First-principles data

SevenNet-0 (machine-learned potential) gives rhombohedral YOF [R-3m] (external pressure of 5 GPa) a lowest ω_opt(Γ) (< 0 if imaginary) of 132.9 cm^-1.